Computed values

According to PET-OMAD-S (machine-learned potential), Ti2RuMoN2 in Imm2, No. 44 has a cell volume per atom of 11.4 Å3/atom.